CdZn5Se6 in P3m1 | DFT-PBEsol | lattice parameter a: 4.024 angstrom | cell parameter along the c axis: 19.96 angstrom | theoretical density: 5.417 g/cm3 | ⟨dNN⟩: 2.456 angstrom